First-principles data

β-Si3N4 (P63/m), Hf on Si's site next to interstitial O, net spin 1 μB at charge -1 and 0 μB at charge -2, in a metastable form at charge -1 by r2SCAN + one-dimensional multiphonon theory with HSE06 coupling (remark: one charge is never the lowest (negative U); from an extrapolated curve; other routes probably dominate; near or past the s-wave limit, so it only shows fast capture; such values missed their lab check badly, and real capture can be far faster) -> σp(T = 300 K) for direct multiphonon capture of a hole at a defect of charge -2 8.7e-14 cm²
beta-SiC, Zn_Si defect, net spin 2 μB at charge 0 and 1 μB at charge -1 by DD-r2SCAN + one-dimensional multiphonon theory with HSE06 coupling (remark: the carrier changes its orbital on the way; from an extrapolated curve; such values missed their lab check badly, and real capture can be far faster) -> direct multiphonon-emission cross section for conduction-band electron capture at room temperature, q = 0 2.6e-22 cm²
Si, Bi_Si-C_Si pair, net spin 0 μB at charge +1 and 1 μB at charge 0 by HSE06 + one-dimensional multiphonon theory (remark: depends on where the coupling is taken; such values missed their lab check badly, and real capture can be far faster) -> σp(T = 300 K) for direct multiphonon capture of a hole at a defect of charge 0 2.3e-18 cm², σp(T = 150 K) for direct multiphonon capture of a hole at a defect of charge 0 3.9e-19 cm², σp(T = 450 K) for direct multiphonon capture of a hole at a defect of charge 0 5.5e-18 cm², hole trapping coefficient at room temperature via direct multiphonon emission, trap charge state 0 prior to capture 3.6e-11 cm³/s, Ea(σp) near 300 K, q = 0 before capture 0.06 eV
beta-Ga2O3, Cd_Ga defect, on the Ga site with 6 O neighbours at a mean 2.00 Å, net spin 2 μB at charge +1 and 1 μB at charge 0 by HISS + one-dimensional multiphonon theory with HSE06 coupling (remark: the carrier moves to other atoms on the way, and a lower barrier may exist; the host also self-traps holes; such values missed their lab check badly, and real capture can be far faster) -> σp(T = 300 K) for direct multiphonon capture of a hole at a defect of charge 0 2.8e-15 cm²
ZrHfO4 (Pc, #7), C_O-H_i pair, on the O site with 2 Hf + 1 Zr neighbours at a mean 2.11 Å, net spin 1 μB at charge +2 and 0 μB at charge +1, in a metastable form at charge +1 by HSE06 + one-dimensional multiphonon theory (remark: it has rearranged away from the named sites; one charge is never the lowest (negative U); the host also self-traps holes; depends on where the coupling is taken; such values missed their lab check badly, and real capture can be far faster) -> σp(T = 300 K) for direct multiphonon capture of a hole at a defect of charge +1 1.1e-20 cm², σp(T = 150 K) for direct multiphonon capture of a hole at a defect of charge +1 7.2e-22 cm², σp(T = 450 K) for direct multiphonon capture of a hole at a defect of charge +1 9.2e-20 cm², hole trapping coefficient at room temperature via direct multiphonon emission, trap charge state +1 prior to capture 8.4e-14 cm³/s, Ea(σp) near 300 K, q = +1 before capture 0.13 eV
low quartz (SiO2), F_O-Hf_Si pair, net spin 1 μB at charge 0 and 0 μB at charge -1, in a metastable form at charge -1 by DD-r2SCAN + one-dimensional multiphonon theory with HSE06 coupling (remark: it has rearranged away from the named sites; one charge is never the lowest (negative U); one vibration describes it poorly; such values missed their lab check badly, and real capture can be far faster) -> direct multiphonon-emission cross section for conduction-band electron capture at room temperature, q = 0 1.6e-19 cm²
GaN, Ca_Ga-V_Ga pair, net spin 0 μB at charge 0 and 1 μB at charge -1 by HISS + one-dimensional multiphonon theory with HSE06 coupling (remark: a lower electronic state was found; from an extrapolated curve; such values missed their lab check badly, and real capture can be far faster) -> direct multiphonon-emission cross section for conduction-band electron capture at room temperature, q = 0 7.2e-17 cm²
monoclinic HfO2, N_O-V_O pair, on the O site with 4 Hf neighbours at a mean 2.20 Å and the O site with 3 Hf neighbours at a mean 2.08 Å, net spin 1 μB at charge 0 and 0 μB at charge -1, in a metastable form at charge -1 by DD-r2SCAN + one-dimensional multiphonon theory with HSE06 coupling (remark: such values missed their lab check badly, and real capture can be far faster) -> direct multiphonon-emission cross section for conduction-band electron capture at room temperature, q = 0 5.2e-17 cm²